Relaxed structures from a DFT study of Sr on La's site next to interstitial H in LaAlO3 (R-3c)

They can include metastable forms and reference structures, such as a clean host or a free molecule. Learned potentials proposed many of the starting structures, and made any amorphous part.

A periodic cell (Al32HLa31O96Sr), relaxed in HSEsol:
161
Lattice="0 0 -12.9794 0 -12.2856 4.3265 -10.6397 6.1428 4.3265" pbc="T T T"
La -0.036 -3.11 -11.852
O -1.355 -0.616 -11.822
Al -5.317 3.07 -10.815
O -1.29 -2.383 -9.827
O -3.951 2.217 -9.845
La -0.007 -0.001 -9.735
O 0 -4.701 -9.599
O -2.67 -0.108 -9.578
Al -2.659 -7.679 -8.651
Al -2.662 1.536 -8.655
Al -0.014 -12.223 -8.62
Al -5.317 -3.067 -8.644
Al -0.001 -3.07 -8.648
O -0.001 -10.617 -7.723
O -2.689 -6.03 -7.726
O -5.337 -1.421 -7.723
O -0.002 -1.434 -7.708
O -7.997 3.179 -7.732
La -5.31 -6.146 -7.568
La -0.003 -6.146 -7.573
La -7.969 -1.54 -7.564
La -2.662 -1.535 -7.564
La -5.323 3.067 -7.568
O -4.029 -8.326 -7.534
O -6.688 -3.71 -7.529
O -1.365 -3.712 -7.523
O -9.36 0.9 -7.534
O -4.035 0.905 -7.525
O -1.373 -8.343 -7.449
O -4.022 -3.727 -7.434
O -6.695 0.864 -7.448
Al -0.004 -9.208 -6.486
Al -7.975 -4.606 -6.487
Al -2.653 -4.606 -6.479
Al -5.319 -0.002 -6.484
Al -7.99 4.602 -6.5
O -1.291 -10.12 -5.454
O -6.608 -5.467 -5.521
O -1.293 -5.493 -5.539
O -3.939 -0.872 -5.532
O -9.265 -0.848 -5.521
O -9.279 3.711 -5.456
O -6.62 3.738 -5.523
La -7.946 -7.669 -5.419
La -2.66 -7.673 -5.411
O -3.948 -5.49 -5.439
La -5.311 -3.059 -5.394
O -6.606 -0.902 -5.447
O -1.276 -0.883 -5.425
La -7.977 1.538 -5.408
La -2.675 1.542 -5.412
O -5.316 -7.78 -5.263
O -7.982 -3.178 -5.262
O -2.593 -3.179 -5.214
O -5.308 1.421 -5.246
Al -0.005 -6.154 -4.338
Al -5.319 -6.14 -4.324
Al -7.981 -1.535 -4.325
Al -2.649 -1.523 -4.283
Al -5.321 3.071 -4.326
O -2.66 -9.106 -3.397
O -5.337 -4.51 -3.386
O -0.018 -4.509 -3.445
O -7.977 0.109 -3.398
O -2.703 0.132 -3.418
La -0.001 -9.223 -3.242
O -9.363 -6.836 -3.162
O -6.695 -6.788 -3.209
O -1.374 -6.775 -3.201
La -7.973 -4.607 -3.241
La -2.68 -4.607 -3.216
O -9.356 -2.162 -3.202
O -4.055 -2.195 -3.234
La -5.313 -0.007 -3.228
O -6.687 2.432 -3.197
O -1.372 -11.436 -3.137
O -4.031 -6.82 -3.136
O -6.703 -2.229 -3.139
O -9.345 2.393 -3.141
O -1.318 -2.137 -3.034
Al -2.663 -7.676 -2.166
Al -5.328 -3.073 -2.161
Al -7.982 1.534 -2.164
Al -2.656 1.516 -2.158
H -0.682 -1.491 -1.629
O -1.29 -8.524 -1.191
O -9.272 -3.931 -1.197
O -3.97 -3.943 -1.18
O -6.633 0.686 -1.176
O -1.266 0.672 -1.209
O -9.271 5.297 -1.184
O -3.957 -8.576 -1.133
La -0.003 -6.169 -1.074
La -5.322 -6.138 -1.083
O -6.618 -3.976 -1.125
O -1.252 -4.009 -1.126
La -7.98 -1.535 -1.087
O -9.277 0.63 -1.138
O -3.997 0.703 -1.118
La -10.635 3.087 -1.108
La -5.309 3.063 -1.088
Sr -2.845 -1.532 -1.026
O -7.983 -6.255 -0.94
O -2.665 -6.251 -0.93
O -10.637 -1.655 -0.919
O -5.375 -1.637 -0.936
O -0.005 -1.63 -0.928
O -7.984 2.969 -0.932
Al -7.984 -4.608 -0.005
Al -2.658 -4.601 0.001
Al -5.332 0.004 0.002
Al -7.978 4.606 0.002
O -5.338 -7.57 0.924
O -0.002 -7.581 0.943
O -7.99 -2.965 0.933
O -5.343 1.64 0.947
O -2.65 -3.005 0.988
O -1.36 -9.866 1.11
La -7.972 -7.68 1.083
La -2.666 -7.686 1.085
O -4.033 -5.258 1.127
O -9.348 -5.25 1.118
La -5.315 -3.077 1.085
O -6.695 -0.636 1.134
La -7.952 1.52 1.07
La -2.673 1.521 1.077
O -9.344 3.964 1.143
O -4.018 -9.866 1.191
O -6.69 -5.283 1.194
O -1.371 -5.307 1.193
O -9.35 -0.669 1.195
O -4.046 -0.684 1.2
Al -10.605 2.95 2.106
Al -10.638 -6.14 2.154
Al -5.319 -6.149 2.163
Al 0 -6.148 2.166
Al -7.98 -1.533 2.164
Al -2.661 -1.536 2.159
O -3.951 -7.014 3.128
O -6.611 -2.402 3.132
O -9.263 2.206 3.117
La -0.006 -9.203 3.233
O -6.612 -7.036 3.201
O -1.285 -7.036 3.212
La -7.962 -4.595 3.233
La -2.67 -4.598 3.234
O -9.269 -2.423 3.204
O -3.953 -2.429 3.216
La -5.318 0.003 3.244
O -6.609 2.181 3.21
O -2.626 -9.322 3.394
O -10.625 -4.692 3.367
O -5.303 -4.716 3.404
O -7.969 -0.109 3.405
Al -10.638 -3.059 4.32
Al -7.982 1.536 4.327
La -10.612 -6.068 5.338
O -7.985 -6.034 5.256
O -6.683 -8.352 5.518
O -9.347 -3.757 5.508
O -9.267 -5.514 7.529

A periodic cell (Al32HLa31O96Sr, charge -2), relaxed in HSEsol:
161
Lattice="0 0 -12.9794 0 -12.2856 4.3265 -10.6397 6.1428 4.3265" pbc="T T T"
Al -5.323 3.071 -10.812
O -0.065 -4.544 -9.819
O -2.728 0.094 -9.821
O -1.228 -6.972 -9.661
La -2.589 -4.599 -9.715
O -1.229 -2.137 -9.721
La -5.294 -0.02 -9.736
La -0.009 0.003 -9.745
O -6.545 2.233 -9.651
O -3.894 -2.202 -9.548
O -4.09 0.827 -7.652
O -1.434 -8.619 -7.576
La -0.001 -6.145 -7.565
O -4.092 -4.001 -7.569
O -1.411 -3.761 -7.62
La -7.974 -1.54 -7.566
La -2.674 -1.534 -7.567
O -6.753 0.603 -7.558
O -1.423 0.605 -7.57
La -5.324 3.066 -7.576
O -9.393 5.216 -7.566
O -2.545 -6.196 -7.491
O -5.248 -1.59 -7.458
O -7.867 3.02 -7.499
Al -0.002 -9.209 -6.49
Al -7.989 -4.602 -6.481
Al -2.665 -4.604 -6.484
Al -5.326 0 -6.482
Al -0.003 -0.002 -6.487
O -5.436 -7.634 -5.473
O -0.116 -7.621 -5.489
O -8.12 -3.022 -5.452
O -2.783 -3.018 -5.482
O -5.424 1.595 -5.491
O -3.89 -9.803 -5.404
La -2.661 -7.671 -5.413
O -6.563 -5.211 -5.404
O -1.236 -5.203 -5.404
La -5.325 -3.067 -5.41
La -0.007 -3.063 -5.403
O -9.211 -0.594 -5.405
O -3.897 -0.594 -5.406
La -7.982 1.544 -5.409
O -1.221 -10.03 -5.324
O -9.21 -5.451 -5.338
O -3.894 -5.449 -5.34
O -6.557 -0.827 -5.314
O -1.234 -0.84 -5.342
O -9.202 3.776 -5.329
Al -2.654 -10.744 -4.328
Al -5.322 -6.145 -4.332
Al -0.001 -6.146 -4.329
Al -7.984 -1.533 -4.316
Al -2.662 -1.535 -4.313
Al -10.627 3.081 -4.323
Al -5.325 3.067 -4.325
O -4.086 -7.085 -3.252
O -1.425 -6.858 -3.338
O -6.751 -6.845 -3.319
O -1.401 -2.481 -3.282
O -9.418 -2.215 -3.306
O -4.102 -2.243 -3.338
O -4.088 2.133 -3.258
O -6.758 2.353 -3.321
O -2.556 -9.271 -3.165
La -0.001 -9.222 -3.241
O -5.215 -4.661 -3.19
O -10.512 -4.642 -3.179
La -7.979 -4.615 -3.239
La -2.663 -4.593 -3.227
O -6.753 -2.477 -3.242
O -7.871 -0.059 -3.161
La -5.305 -0.017 -3.225
O -2.547 -0.024 -3.21
La -0.029 -0.019 -3.226
O -9.405 2.127 -3.247
O -10.517 4.559 -3.172
La -7.968 4.601 -3.234
Al -7.979 -7.678 -2.159
Al -2.653 -7.679 -2.17
Al -5.308 -3.074 -2.164
Al -0.005 -3.068 -2.163
Al -7.985 1.525 -2.16
Al -2.664 1.527 -2.162
O -2.717 -6.092 -1.196
O -5.448 -1.481 -1.161
La -2.658 -10.749 -1.065
O -0.126 -10.701 -1.149
O -6.555 -8.285 -1.082
O -1.228 -8.284 -1.086
O -8.095 -6.094 -1.147
La -5.302 -6.132 -1.086
La -0.004 -6.136 -1.082
O -9.217 -3.669 -1.078
O -3.918 -3.734 -1.096
La -7.97 -1.538 -1.076
Sr -2.655 -1.539 -1.068
O -0.062 -1.491 -1.145
O -6.566 0.93 -1.071
O -8.12 3.097 -1.143
La -5.312 3.062 -1.082
O -3.891 -8.5 -1.003
O -6.57 -3.921 -1.034
O -1.209 -3.945 -1.033
O -9.215 0.679 -1.016
O -3.92 0.749 -1.015
Al -0.007 -9.215 0.007
Al -7.981 -4.612 0.004
Al -2.66 -4.603 -0.01
Al -5.306 -0.001 0
Al -0.005 -0.005 0
Al -7.986 4.595 -0.001
O -4.084 -5.483 0.898
O -1.433 -9.905 1.013
O -9.409 -5.302 1.019
La -5.315 -3.063 1.039
O -6.75 -0.696 1.016
O -9.405 3.914 1.015
La -2.687 -7.662 1.079
O -6.747 -5.551 1.081
O -1.411 -5.548 1.068
O -2.474 -3.097 1.119
La -0.022 -3.059 1.057
O -9.407 -0.943 1.082
O -4.086 -0.894 1.112
O -1.386 -0.664 1.063
O -10.513 1.48 1.144
La -7.979 1.523 1.085
La -2.667 1.503 1.068
O -6.758 3.664 1.093
O -5.243 -7.772 1.175
O -7.884 -3.124 1.152
O -5.22 1.489 1.162
Al -5.331 -6.152 2.171
Al -7.976 -1.543 2.168
Al -2.655 -1.528 2.158
H -4.106 -3.924 2.275
O -1.226 -11.334 3.247
O -2.769 -9.15 3.162
La -0.007 -9.207 3.247
O -3.908 -6.746 3.25
O -8.083 0.043 3.175
O -9.2 2.462 3.235
La -7.988 4.611 3.244
O -6.572 -7.064 3.288
O -9.225 -6.752 3.251
O -5.638 -4.68 3.343
La -7.997 -4.605 3.258
O -9.213 -2.376 3.324
O -6.559 -2.145 3.258
Al -2.667 -7.678 4.325
Al -5.33 -3.077 4.334
Al -7.976 1.532 4.326
O -4.096 -8.374 5.336
O -9.405 0.834 5.326
La -5.335 -6.141 5.385
O -9.422 -4.017 5.417
O -6.772 -3.713 5.402
O -7.856 -6.185 5.466
O -10.524 -1.589 5.486
Al -10.63 0.002 6.482
